| Compound | Symmetry | Theory | Mixing enthalpy with respect to I-4m2 Hg$_{2}$ZnSe$_{2}$Te and I-4m2 Hg$_{2}$MgSe$_{2}$Te [meV/atom] |
|---|---|---|---|
| Hg4MgZnSe4Te2 | C222 | HSE06 | -0.813 |